Computed values

Crystal	Symmetry	Case	Functional	Remark	Result
Sn5Se2Te3	R-3m	+2.4% uniaxial strain along [0001], other dimensions held	r²SCAN	-	energy relative to the unstrained structure 3.561 meV atom⁻¹; applied uniaxial stress (σ > 0 for tension) 1.578 GPa
SnCO4	Cc	-1% biaxial strain in the (001) plane	PET-MAD-S 1.6+D3(BJ) (machine-learned potential)	-	energy relative to the unstrained structure 0.861 meV atom⁻¹; average in-plane stress (tensile positive) -1.163 GPa
ZrHf3O8	P1	+3% shear strain between [010] and [001]	r²SCAN	-	energy relative to the unstrained structure 3.320 meV atom⁻¹; shear stress 3.029 GPa
cinnabar-type HgSe	P3_221	-0.5% biaxial strain in the (0001) plane	PBE+D3(BJ)	-	energy relative to the unstrained structure 0.182 meV atom⁻¹; average in-plane stress (tensile positive) -0.204 GPa
Ni3Co3Fe2	P-4m2	-2.4% biaxial strain in the (001) plane, other dimensions held	MEAM (force field)	-	energy relative to the unstrained structure 19.41 meV atom⁻¹; average in-plane stress (tensile positive) -12.21 GPa
Pt3NiAl4	R3	+1% biaxial strain in the (0001) plane, other dimensions held	PET-OMAD-S (machine-learned potential)	-	energy relative to the unstrained structure 3.369 meV atom⁻¹; average in-plane stress (tensile positive) 3.786 GPa
CaSO4	F-43m	+1% uniaxial strain along [001]	PBE+D3(BJ)	-	energy relative to the unstrained structure 0.061 meV atom⁻¹; applied uniaxial stress (σ > 0 for tension) 0.079 GPa
BiZn	Pbca	+1.6% biaxial strain in the (001) plane, other dimensions held	SevenNet-l3i5 (machine-learned potential)	-	energy relative to the unstrained structure 3.479 meV atom⁻¹; average in-plane stress (tensile positive) 1.183 GPa
SnTiPb2O6	I4mm	-0.5% biaxial strain in the (001) plane	MACE-MPA-0 (machine-learned potential)	-	energy relative to the unstrained structure 0.323 meV atom⁻¹; average in-plane stress (tensile positive) -0.682 GPa
Mo3WS4Se4	P3m1	+3% uniaxial strain along [11-20], other dimensions held	PET-MAD-S 1.6+D3(BJ) (machine-learned potential)	-	energy relative to the unstrained structure 10.04 meV atom⁻¹; applied uniaxial stress (σ > 0 for tension) 5.490 GPa
hexagonal WC	P-6m2	+3.6% shear strain between [1-100] and [11-20]	SevenNet-0 (machine-learned potential)	-	energy relative to the unstrained structure 4.467 meV atom⁻¹; shear stress 3.729 GPa
NbZrHfN3	I4mm	-1% biaxial strain in the (110) plane	MACE-MPA-0 (machine-learned potential)	-	energy relative to the unstrained structure 4.304 meV atom⁻¹; average in-plane stress (tensile positive) -6.005 GPa
CuMgP	Pnma	+3% shear strain between [100] and [001]	GGA-PBEsol	-	energy relative to the unstrained structure 2.390 meV atom⁻¹; shear stress 1.762 GPa
Ga3AlCu4O8	P-3m1	-2.4% biaxial strain in the (0001) plane	PET-OMAD-S (machine-learned potential)	-	energy relative to the unstrained structure 11.91 meV atom⁻¹; average in-plane stress (tensile positive) -7.788 GPa
AgCo2	I4/mmm	-1.2% biaxial strain in the (001) plane	EAM (force field)	-	energy relative to the unstrained structure 1.477 meV atom⁻¹; average in-plane stress (tensile positive) -1.524 GPa
NbP	I4_1md	+1.5% biaxial strain in the (110) plane	GGA-PBEsol	-	energy relative to the unstrained structure 9.710 meV atom⁻¹; average in-plane stress (tensile positive) 6.401 GPa
Ba4BiSb	I4mm	-1% biaxial strain in the (001) plane	r²SCAN	-	energy relative to the unstrained structure 1.468 meV atom⁻¹; average in-plane stress (tensile positive) -0.462 GPa
Zr7P4O8	P-1	+0.5% uniaxial strain along [010]	SevenNet-0 (machine-learned potential)	-	energy relative to the unstrained structure 0.071 meV atom⁻¹; applied uniaxial stress (σ > 0 for tension) 0.272 GPa
ZnMgO2	P-4m2	+2% biaxial strain in the (001) plane, other dimensions held	SevenNet-l3i5 (machine-learned potential)	-	energy relative to the unstrained structure 7.629 meV atom⁻¹; average in-plane stress (tensile positive) 4.747 GPa
Sn2Pb2RbCsO7	P3	+3% uniaxial strain along [1-100]	GGA-PBEsol	doubtful: the cells may differ in a second way, such as a distortion that only some of them made, so their differences needn't come from the stated change	energy relative to the unstrained structure 1.400 meV atom⁻¹; applied uniaxial stress (σ > 0 for tension) 1.400 GPa
periclase (MgO)	-	-2.4% biaxial strain in the (001) plane	PET-MAD-S 1.6 (machine-learned potential)	-	energy relative to the unstrained structure 12.85 meV atom⁻¹; average in-plane stress (tensile positive) -9.778 GPa
rock-salt ZnO	Fm-3m	+1% biaxial strain in the (001) plane	GGA-PBE	-	energy relative to the unstrained structure 1.310 meV atom⁻¹; average in-plane stress (tensile positive) 1.984 GPa
Ge15Si	P3m1	-1.2% biaxial strain in the (0001) plane	Tersoff (force field)	-	energy relative to the unstrained structure 3.970 meV atom⁻¹; average in-plane stress (tensile positive) -2.369 GPa
SnSiO4	Pmn21	+1.2% biaxial strain in the (001) plane	GGA-PBE	-	energy relative to the unstrained structure 3.059 meV atom⁻¹; average in-plane stress (tensile positive) 4.213 GPa
SnCdCu2O4	P-3m1	+1.5% biaxial strain in the (0001) plane	PET-OMat-S (machine-learned potential)	-	energy relative to the unstrained structure 2.497 meV atom⁻¹; average in-plane stress (tensile positive) 1.744 GPa
Rb2N2O3Se2S	Pm	-0.8% biaxial strain in the (001) plane	MACE-MPA-0+D3(BJ) (machine-learned potential)	-	energy relative to the unstrained structure 0.254 meV atom⁻¹; average in-plane stress (tensile positive) -0.218 GPa
wurtzite InP	P63mc	-2% biaxial strain in the (0001) plane	WC	-	energy relative to the unstrained structure 9.133 meV atom⁻¹; average in-plane stress (tensile positive) -2.938 GPa
rock-salt TiN	Fm-3m	-0.8% uniaxial strain along [111]	MEAM (force field)	-	energy relative to the unstrained structure 0.728 meV atom⁻¹; applied uniaxial stress (σ > 0 for tension) -3.036 GPa
HgCr2S4	Fd-3m	-2% uniaxial strain along [110]	PET-OMat-S (machine-learned potential)	-	energy relative to the unstrained structure 2.143 meV atom⁻¹; applied uniaxial stress (σ > 0 for tension) -1.764 GPa
Cs2TeI6	Fm-3m	+1% uniaxial strain along [111]	LDA	-	energy relative to the unstrained structure 0.307 meV atom⁻¹; applied uniaxial stress (σ > 0 for tension) 0.265 GPa
HfTi3O8	Immm	-1% uniaxial strain along [010]	GFN1-xTB (tight binding)	-	energy relative to the unstrained structure 0.814 meV atom⁻¹; applied uniaxial stress (σ > 0 for tension) -2.683 GPa
CoAu2Cu3	P2/m	+1% biaxial strain in the (001) plane	EAM (force field)	-	energy relative to the unstrained structure 1.747 meV atom⁻¹; average in-plane stress (tensile positive) 2.008 GPa